Calculated properties

C<sub>3</sub>SiTaTi<sub>7</sub> (space group Cm), +1.5% [001]/[010] shear strain | RPBE | calculated bandgap: 0.00 eV
V2C (space group P-3m1), on the lattice of Ta2C | PBE | density of states N(E) averaged over approximately E<sub>F</sub> ± 0.2 eV: 1.030 states/eV per atom | average Fermi velocity: 1.545 10⁵ m/s | ρ × λ (directional average): 19.95 10⁻¹⁶ Ω m² | basal-plane ρλ: 18.95 10⁻¹⁶ Ω m²
AlW (space group P4/mmm) | optB88-vdW (remark: doubtful: the cell is unstable against strain in DFT) | second-order elastic constant C<sub>11</sub>: 417.9 GPa | second-order elastic constant C<sub>12</sub>: 79.10 GPa | second-order elastic constant C<sub>13</sub>: 116.1 GPa | second-order elastic constant C<sub>33</sub>: 306.2 GPa | second-order elastic constant C<sub>44</sub>: 71.01 GPa
ordered Ga<sub>0.75</sub>Al<sub>0.25</sub>N (space group Amm2), under uniaxial strain of -1% in the [010] direction | PBEsol | static dielectric constant ε<sub>0</sub>: 9.8